formula	space group	case	theory	displacement of C from the lattice site [Å]
wurtzite ZnO	P63mc	C on O's site, charge +4, C relaxed off the site, like an interstitial beside a vacancy	DFT-r2SCAN	1.92